{"formula": "SmMnSi2", "sg": "Cmcm", "case": "(061) surface", "xc": "r²SCAN", "specific surface energy [J/m2]": 1.17}
{"formula": "Ba3SrTa2O9 (barium strontium tantalum oxide)", "sg": "P63/m", "xc": "r²SCAN", "enthalpy of formation [eV atom⁻¹]": -3.28}